a neutral Ne atom interacting with a neutral Na atom in vacuum (lowest state found, E$_{int}$/V$_{nn}$, with V$_{nn}$ the nuclear repulsion energy) was studied in scalar-relativistic r2SCAN (remark: not checked against measurements), where its screening function at r = 1.4 Å equals 0.00442, its screening function at r = 1.5 Å equals 0.00295, its screening function at r = 1.6 Å equals 0.00197, its screening function at r = 1.8 Å equals 0.000921, its screening function at r = 2 Å equals 0.000473 and its screening function at r = 2.2 Å equals 0.000280. Within scalar-relativistic r2SCAN, an isolated pair of neutral Ca and Sr atoms (lowest electronic state found, the interaction energy over the bare nuclei's repulsion) (remark: not checked against measurements) is found to have a screening function at r = 1.2 Å of 0.00739, a screening function at r = 1.3 Å of 0.00565, a screening function at r = 1.4 Å of 0.00434, a screening function at r = 1.5 Å of 0.00334, a screening function at r = 1.6 Å of 0.00257 and a screening function at r = 1.8 Å of 0.00155. Within scalar-relativistic r2SCAN, a neutral Si atom interacting with a neutral Cs atom in vacuum (lowest state found, E$_{int}$/V$_{nn}$, with V$_{nn}$ the nuclear repulsion energy) (remark: not checked against measurements) is found to have a screening function at r = 0.25 Å of 0.182, a screening function at r = 0.3 Å of 0.146, a screening function at r = 0.35 Å of 0.117, a screening function at r = 0.4 Å of 0.0936, a screening function at r = 0.45 Å of 0.0763 and a screening function at r = 0.5 Å of 0.0635. Within scalar-relativistic r2SCAN, a neutral C atom interacting with a neutral Tc atom in vacuum (lowest state found, E$_{int}$/V$_{nn}$, with V$_{nn}$ the nuclear repulsion energy) (remark: not checked against measurements; r2SCAN's free Tc atom has a configuration that isn't the lowest in CCSD(T)) is found to have a screening function at r = 1.3 Å of -0.000397 and a screening function at r = 1.4 Å of -0.00154. Within scalar-relativistic r2SCAN, a neutral Hg atom interacting with a neutral Pb atom in vacuum (lowest state found, E$_{int}$/V$_{nn}$, with V$_{nn}$ the nuclear repulsion energy) (remark: not checked against measurements) is found to have a screening function at r = 0.45 Å of 0.0403, a screening function at r = 0.5 Å of 0.0313, a screening function at r = 0.6 Å of 0.0200, a screening function at r = 0.7 Å of 0.0134, a screening function at r = 0.8 Å of 0.00907 and a screening function at r = 0.9 Å of 0.00627. an isolated pair of neutral Fe and La atoms (lowest electronic state found, the interaction energy over the bare nuclei's repulsion) was studied in scalar-relativistic r2SCAN (remark: not checked against measurements; r2SCAN's free La atom has a configuration that isn't the lowest in CCSD(T)), where its screening function at r = 1.6 Å equals 9.21e-05, its screening function at r = 1.8 Å equals -0.000183 and its screening function at r = 2 Å equals -0.000283. Within scalar-relativistic r2SCAN, an isolated pair of neutral H and He atoms (lowest electronic state found, the interaction energy over the bare nuclei's repulsion) (remark: not checked against measurements) is found to have a screening function at r = 0.05 Å of 0.814, a screening function at r = 0.07 Å of 0.746, a screening function at r = 0.1 Å of 0.653, a screening function at r = 0.125 Å of 0.584, a screening function at r = 0.15 Å of 0.522 and a screening function at r = 0.2 Å of 0.420. Within scalar-relativistic r2SCAN, a system of two uncharged Se atoms in free space (lowest state found, E$_{int}$/V$_{nn}$, with V$_{nn}$ the nuclear repulsion energy) (remark: not checked against measurements) is found to have a screening function at r = 2 Å of -0.000415. a neutral N atom interacting with a neutral Ca atom in vacuum (lowest state found, E$_{int}$/V$_{nn}$, with V$_{nn}$ the nuclear repulsion energy) was studied in scalar-relativistic r2SCAN (remark: not checked against measurements), where its screening function at r = 1.5 Å equals 6.03e-06, its screening function at r = 1.6 Å equals -0.000802 and its screening function at r = 1.8 Å equals -0.00161. Within scalar-relativistic r2SCAN, an isolated pair of neutral Ne and Ga atoms (lowest electronic state found, the interaction energy over the bare nuclei's repulsion) (remark: not checked against measurements) is found to have a screening function at r = 1 Å of 0.0109, a screening function at r = 1.1 Å of 0.00728, a screening function at r = 1.2 Å of 0.00491, a screening function at r = 1.3 Å of 0.00336, a screening function at r = 1.4 Å of 0.00234 and a screening function at r = 1.5 Å of 0.00166. Within scalar-relativistic r2SCAN, a neutral Ne atom interacting with a neutral Cr atom in vacuum (lowest state found, E$_{int}$/V$_{nn}$, with V$_{nn}$ the nuclear repulsion energy) (remark: not checked against measurements) is found to have a screening function at r = 1.5 Å of 0.00230, a screening function at r = 1.6 Å of 0.00167, a screening function at r = 1.8 Å of 0.000833, a screening function at r = 2 Å of 0.000444, a screening function at r = 2.2 Å of 0.000251 and a screening function at r = 2.4 Å of 0.000147. a neutral Nb atom interacting with a neutral Ir atom in vacuum (lowest state found, E$_{int}$/V$_{nn}$, with V$_{nn}$ the nuclear repulsion energy) was studied in scalar-relativistic r2SCAN (remark: not checked against measurements; lacks spin-orbit coupling, which matters here), where its screening function at r = 1.1 Å equals 0.00334, its screening function at r = 1.2 Å equals 0.00217, its screening function at r = 1.3 Å equals 0.00137, its screening function at r = 1.4 Å equals 0.000807, its screening function at r = 1.5 Å equals 0.000424 and its screening function at r = 1.6 Å equals 0.000165. a neutral Na atom interacting with a neutral Zn atom in vacuum (lowest state found, E$_{int}$/V$_{nn}$, with V$_{nn}$ the nuclear repulsion energy) was studied in scalar-relativistic r2SCAN (remark: not checked against measurements), where its screening function at r = 1.6 Å equals 0.00193, its screening function at r = 1.8 Å equals 0.00118, its screening function at r = 2 Å equals 0.000694, its screening function at r = 2.2 Å equals 0.000368, its screening function at r = 2.4 Å equals 0.000154 and its screening function at r = 2.6 Å equals 1.95e-05. a neutral Mg atom interacting with a neutral Hg atom in vacuum (lowest state found, E$_{int}$/V$_{nn}$, with V$_{nn}$ the nuclear repulsion energy) was studied in scalar-relativistic r2SCAN (remark: not checked against measurements), where its screening function at r = 1.2 Å equals 0.00466, its screening function at r = 1.3 Å equals 0.00338, its screening function at r = 1.4 Å equals 0.00248, its screening function at r = 1.5 Å equals 0.00184, its screening function at r = 1.6 Å equals 0.00137 and its screening function at r = 1.8 Å equals 0.000754. Within scalar-relativistic r2SCAN, an isolated pair of neutral Ne and In atoms (lowest electronic state found, the interaction energy over the bare nuclei's repulsion) (remark: not checked against measurements) is found to have a screening function at r = 0.2 Å of 0.255, a screening function at r = 0.25 Å of 0.196, a screening function at r = 0.3 Å of 0.155, a screening function at r = 0.35 Å of 0.126, a screening function at r = 0.4 Å of 0.103 and a screening function at r = 0.45 Å of 0.0845. Within scalar-relativistic r2SCAN, a neutral Cl atom interacting with a neutral Mn atom in vacuum (lowest state found, E$_{int}$/V$_{nn}$, with V$_{nn}$ the nuclear repulsion energy) (remark: not checked against measurements) is found to have a screening function at r = 1.1 Å of 0.00749, a screening function at r = 1.2 Å of 0.00518, a screening function at r = 1.3 Å of 0.00341, a screening function at r = 1.4 Å of 0.00207, a screening function at r = 1.5 Å of 0.00107 and a screening function at r = 1.6 Å of 0.000323.